With learned potential, on a structure that it relaxed and DFT didn't, we obtain for the (110) surface plane of CoMnRuSn (F-43m) a H adsorption energy from a machine-learned potential (geometry optimized with that potential, not DFT) of -0.83 eV.
With learned potential, on a structure that it relaxed and DFT didn't, we obtain for the (001) surface plane of AlPd5Te2 (I4/mmm) a H adsorption energy from a machine-learned potential (geometry optimized with that potential, not DFT) of 0.05 eV, an E_ads of SH (MLIP energy and geometry, no DFT relaxation) of 0.42 eV and an adsorption energy difference (H minus SH) from a machine-learning interatomic potential at its own optimized geometry without DFT reoptimization of -0.37 eV.
Calculations on the (010) surface plane of C49 titanium disilicide (Cmcm) (slab: large) with learned potential, on a structure that it relaxed and DFT didn't yield a H adsorption energy from a machine-learned potential (geometry optimized with that potential, not DFT) of -0.02 eV, a N adsorption energy from a machine-learned potential (geometry optimized with that potential, not DFT) of -1.07 eV and an E_ads(H) − E_ads(N) from an MLIP (MLIP-relaxed structure, no DFT relaxation) of 1.06 eV.
With learned potential, on a structure that it relaxed and DFT didn't, we obtain for the (001) surface plane of Ge2PSZr2 (P4mm) (slab: large) a H adsorption energy from a machine-learned potential (geometry optimized with that potential, not DFT) of -0.68 eV, a S adsorption energy from a machine-learned potential (geometry optimized with that potential, not DFT) of -0.80 eV and an E_ads(H) − E_ads(S) from an MLIP (MLIP-relaxed structure, no DFT relaxation) of 0.12 eV.